Computed values

Formula; Space group; Case; Theory; Remark; Result
gas-phase dissociative ionization e⁻ + SnF4(NHMe2) → SnF3(NHMe2) + F⁺ + 2 e⁻; -; -; r2SCAN-D4//ωB97X-D3(BJ); not checked against measurements; thermochemical onset at 0 K 22.29 eV
the aqueous cleavage of the Si-Cl bond of Si(OSiH3)(OH)2-Cl (a cluster model of SiO2 with leftover Cl) by HF; -; 3 further explicit waters, etchant at 1 mol/L, associative path; ωB97M-V/SMD//B3LYP-D4; this method missed its lab check; "ΔG‡(25 °C, largest rise from reactants or any earlier minimum) 43.1 kJ/mol; decadic logarithm of the Eyring–Polanyi rate per bond in s⁻¹ at 25 °C with etchant at 1 mol dm⁻³ 5.3; log_10 of the per-bond second-order Eyring rate constant (M⁻¹ s⁻¹) at 25 °C in the dilute limit 5.3"
the reaction H2* → 2 H* on Ru(0001) precovered with 1.3 PhEt per nm²; -; 1.59 nm² cell, PhEt: ethylbenzene; RPBE//rev-vdW-DF2; not checked against measurements; Δ_rE for separately adsorbed species -0.63 eV
loss of SiH₃ from SiH₃OO to give O₂ in the gas phase; -; parent molecule: silylperoxyl radical; CCSD(T)//ωB97X-D3(BJ); not checked against measurements; D_0 2.10 eV
(111) face of germanium with one hydrogen atom chemisorbed on each outermost atom; -; band of the Ge-H stretch of GeH bonded to three Ge (9 modes per cell), slab model with a cell area of 1.2 nm²; GGA-PBEsol; not checked against measurements; infrared band strength per cell for out-of-plane polarisation 190 km/mol
the gas-phase oxidative addition Ru(CH2CHCHCH2)(CO)2 + SiH4 → RuH(CH2CHCHCH2)(SiH3)(CO)2; -; -; transition-state theory with Eckart tunneling on ωB97M-V//ωB97X-D3(BJ); "this method missed its lab check on rates; in ωB97M-V at 300 °C it's limited by collisions, so only an upper bound; a far lower saddle may exist; overstated, as the saddle lies below the reactants; may be far slower at low pressure"; "log10 of the ratio of reaction rate to collision rate at 100 °C in the high-pressure limit 0.0; log10 of the ratio of reaction rate to collision rate at 200 °C in the high-pressure limit 0.0; log10 of the ratio of reaction rate to collision rate at 300 °C in the high-pressure limit 0.0; log10 of the ratio of reaction rate to collision rate at 400 °C in the high-pressure limit 0.0"
reaction WOCl4(g) + 7 SiHCl3(g) → WSi2(s) + 4 SiCl4(g) + SiCl3OH(g) + 6 HCl(g); -; -; r2SCAN+rVV10//rev-vdW-DF2; this method missed its lab check, putting depositions too far uphill; "electronic energy of reaction 0.84 eV; ΔG at 200 °C with each gas at 1 bar -0.62 eV; ΔG at 300 °C with each gas at 1 bar -0.92 eV; ΔG at 400 °C with each gas at 1 bar -1.22 eV"
wurtzite gallium mononitride; -; gallium-site rhenium (ReGa), N↑ − N↓ equivalent to 1 μB at q = +1 and 0 μB at q = 0; HISS; this method missed its lab check; "(1+/0) CTL above the VBM 3.19 eV; (1+/0) CTL below the CBM 0.86 eV"
amorphous SiO2 with 4.1 OH per nm²; -; "reaction O-[C4H12NSi]* + TiCl4 → O-TiCl3* + [C4H12NSi]Cl at a full inhibitor layer of bis(dimethylamino)dimethylsilane (bound by SiMe2(NMe2)2 + H* → SiC4H12N* + C2H7N; 2.1 per nm²), less one molecule per cell,, 1.45 nm² cell, gas at 10 Pa"; transition-state theory on r2SCAN+rVV10; "not checked against measurements; one patch of a glass that a learned potential made; the reference layer relaxed to a lower form; the slab has a lower form; with estimated vibrations"; "log₁₀ of the net reaction rate per surface site (s⁻¹) at 150 °C, side reactions ignored -15.1; log₁₀ of the net reaction rate per surface site (s⁻¹) at 250 °C, side reactions ignored -12.2; log₁₀ of the net reaction rate per surface site (s⁻¹) at 350 °C, side reactions ignored -10.3"
*AlH₂Br → *AlHBr + *H over W(110); -; -; optB88-vdW//rev-vdW-DF2; this method puts whole depositions too far uphill; Δ_rE for separately adsorbed species -0.15 eV
gas-phase proton-transfer reaction SiHCl₃ + (CH₃)₂NNH₂ → SiHCl₂NHN(CH₃)₂ + HCl; -; -; ωB97M-V//ωB97X-D3(BJ); -; "ΔH_rxn at 298 K 13.5 kJ/mol; reaction Gibbs free energy (T = 100 °C, p = 1 bar) 21.4 kJ/mol; reaction Gibbs free energy (T = 200 °C, p = 1 bar) 24.0 kJ/mol; reaction Gibbs free energy (T = 300 °C, p = 1 bar) 26.6 kJ/mol; reaction Gibbs free energy (T = 400 °C, p = 1 bar) 29.2 kJ/mol"
the gas-phase dissociative electron attachment e⁻ + SiH2MeCl → SiHMeCl⁻ + H; -; -; CCSD(T)//ωB97X-D3(BJ); not checked against measurements; thermochemical onset at 0 K 2.29 eV
rutile TiO2 with 2 Al for Ti and 1 O vacancy in 8 formula units; -; lowest arrangement found, (110) film strained 50% of the way to the lattice of MoO2, space group Cm, the ideal rutile cell's axes a ≤ b, single domain at 0 K and fixed strain; LDA; "the same calculation in r2SCAN+rVV10 missed its lab check; the field probably drives it into or near another form; the cell is polar, so this may be a frozen ferroelectric's response; undoped rutile TiO2 comes out much too soft"; "out-of-plane ε_r between E = −1 and +1 MV/cm 132; electric-field-induced polarisation at 1 MV/cm along the stiffer of the two film-normal directions 3.69 μC cm⁻²; ESD (1 MV/cm, field normal to film, stiffer sense) 1.73 J/cm³"
Au + Tl system (two neutral atoms in free space); -; lowest state found, referenced to the free atoms; scalar-relativistic ωB97M-V; "not checked against measurements; lacks spin-orbit coupling, which matters here"; "V(r = 2 Å) 2.539 eV; V(r = 2.2 Å) -0.870 eV; V(r = 2.4 Å) -2.187 eV"
one NH3 molecule on free-standing monolayer h-BN with a ten-atom hole (two fused rings) whose 8 rim atoms each carry one H; -; permeation TS, relaxed defect asymmetric about the sheet plane, one side designated upper; r2SCAN+rVV10; a lower path may be missing; "highest harmonic wavenumber of the guest with the sheet frozen 3573 cm^-1; guest harmonic frequency ω (mode 2 in descending order, sheet held rigid) 3549 cm^-1; 3rd highest harmonic normal-mode frequency of the guest with all host atoms frozen 3449 cm^-1; 4th highest harmonic vibrational frequency of the guest with the sheet fixed 1656 cm^-1; 5th highest harmonic vibrational frequency of the guest with the sheet fixed 1652 cm^-1; 6th highest harmonic vibrational frequency of the guest with the sheet fixed 1131 cm^-1"
wurtzite AlN; P63mc; vacancy of Al next to a vacancy of N, charge +3, spin 3/2, about Cs symmetry, nucleus: N with 3 Al at 1.88 to 1.90 Å, with the most spin, mean of 3 alike; HSE; "a state with opposed spins is lower; the ground state is unsure"; p-orbital spin population in the atom's PAW sphere 0.523 electrons